Calculated properties

r2SCAN+rVV10 run on monoclinic ordered WS0.5Te0.75Se0.75 (No. 6) finished: theoretical Eg = 0.84 eV
hybrid DFT (HSE06) run on tetragonal Rh2Cr (No. 139) finished: theoretical Eg = 0.00 eV
DFT (PBEsol) run on triclinic Al3In3P2Sb3As (No. 1) finished: effective mass of electrons = 0.06 m0
hybrid DFT (HSE06) run on triclinic GaSeS (No. 1) finished: theoretical Eg = 1.86 eV
hybrid DFT (HSE06) run on triclinic Co5RuMoW (No. 1) (remark: doubtful: it includes the strain energy of another functional's geometry) finished: E_form = 0.48 eV per atom
MACE-MPA-0 (machine-learned potential) run on monoclinic Cd6SSeTe4 (No. 8) finished: lowest Γ-point phonon frequency excluding acoustic modes (imaginary reported as negative) = 21.64 cm^-1
M06-SX run on Sc4S2TeSeCl4 (Cm) finished: theoretical Eg^dir = 2.001 eV
DFT (r2SCAN) run on Fe5Pt4Mn (Pmmm) finished: D(E) averaged from about 0.2 eV below to about 0.2 eV above EF = 0.566 states/eV per atom, spin polarisation of the electronic states near the Fermi level = -45.25 %, maximum local spin moment = 3.526 μB